Simulation summary

| compound | space group | system | functional | remark | enthalpy difference with respect to bcc [meV atom⁻¹] |
|---|---|---|---|---|---|
| manganese metal | Fm-3m, No. 225 | under 6 GPa | PBEsol | doubtful | -84.88 |